Computed values

Within r²SCAN, the (100) face of ordered In₀.₄Ga₀.₆P₀.₈As₀.₂ (Imm2) (6.0 Å thick film) (remark: doubtful: it includes the strain energy of another functional's geometry) is found to have a surface energy γ of 0.82 J/m2.
Within r²SCAN, a platinum-for-palladium substitution in YPdAu₄ (R3m) (25% Pt substitution) is found to have an average DOS within approximately ±0.4 eV of the Fermi level of 0.403 states/eV per atom.
Within r²SCAN, a lead-for-gallium substitution in LaCu₂Ga₃ (P6/mmm) (1/18 substitution) is found to have a ΔE_sub of 1.18 eV.
Cs₂I₃BrF₂ (I4mm) was studied in GGA-PBEsol, where its formation energy per atom equals -1.52 eV atom⁻¹.